First-principles data

HSE06+D3(BJ) run on titanium tritelluride (P21/m, No. 11) finished: density of states within about 0.4 eV of the Fermi energy = 0.253 states/eV per atom
TASK run on Al2In2N2PAs (Pmm2, No. 25) finished: density of states within about 0.4 eV of the Fermi energy = 0.100 states/eV per atom
HSE06 run on PtAu2Zn (Cmm2, No. 35) finished: density of states within about 0.4 eV of the Fermi energy = 0.243 states/eV per atom
r2SCAN run on Ta4Pt (Fmmm, No. 69) finished: density of states within about 0.4 eV of the Fermi energy = 0.950 states/eV per atom, highest Gamma-point phonon wavenumber of the calculated cell = 192.0 1/cm
optB88-vdW run on LiMgAu2 (Cmmm, No. 65) finished: density of states within about 0.4 eV of the Fermi energy = 0.272 states/eV per atom
rVV10 run on Hf2SnSe5Te (Cm, No. 8) finished: density of states within about 0.4 eV of the Fermi energy = 0.292 states/eV per atom, polycrystalline shear modulus in the Voigt-Reuss-Hill approximation = 12.77 GPa, Young's modulus E in the Hill approximation = 33.58 GPa, VRH Poisson's ratio = 0.315
r2SCAN+rVV10 run on Sn3MoS6Se2 (P3m1, No. 156) finished: density of states within about 0.4 eV of the Fermi energy = 0.208 states/eV per atom
LDA run on Cu4Ni2Sn3Sb3 (R32) finished: density of states within about 0.4 eV of the Fermi energy = 0.392 states/eV per atom
LAK run on InSi (Cmcm, No. 63) finished: density of states within about 0.4 eV of the Fermi energy = 0.404 states/eV per atom
LDA run on TiAsTe (C2/m, No. 12) finished: density of states within about 0.4 eV of the Fermi energy = 0.259 states/eV per atom
r2SCAN run on ZrGe2 (P21/m) finished: density of states within about 0.4 eV of the Fermi energy = 0.279 states/eV per atom, highest Gamma-point phonon wavenumber of the calculated cell = 252.2 1/cm
BEEF-vdW run on La6P2SeS3 (C2, No. 5) finished: density of states within about 0.4 eV of the Fermi energy = 0.544 states/eV per atom